At the r²SCAN level, an O atom (bonded to 1 Ga and 2 Zn; 2.74 Å from the defect) at interstitial H (charge -1; as H on metal; nearest metals Ga at 1.6 Å, Zn at 2.4 Å, Ga at 3.3 Å, Zn at 3.4 Å and Zn at 3.5 Å) in a-InGaZnO₄ at a low density of 4.75 g/cm³ (remark: not checked against measurements; a learned potential made the glass; usually not the lowest form at this charge; without the cell's charged background, about 0.2 eV higher per unit of positive charge; with the core hole its sign may differ) shows an initial-state O 1s binding-energy shift (relative to its element's mean in the defect-free film) of -0.12 eV and an initial-state O 1s binding-energy shift (relative to the same atom without the defect) of -0.25 eV.